We ran transition-state theory on rev-vdW-DF2//r²SCAN+rVV10 on the reaction O-WF5* + MeOH → O-WF4(OMe)* + HF (co-reactant's ligand exchange; following O-H* + WF6 → O-WF5* + HF; the grafted W is bonded to one O of the surface) on α-cristobalite SiO2(101) with a single-silanol density of 4.9 nm⁻² (cell area 1.63 nm²) (remark: r2SCAN+rVV10 missed its lab check on barriers) and found that its log10 of the rate constant (s⁻¹) for reaction from the adsorbed state at 300 °C is 2.9 and its log10 of the rate constant (s⁻¹) for reaction from the adsorbed state at 400 °C is 3.9.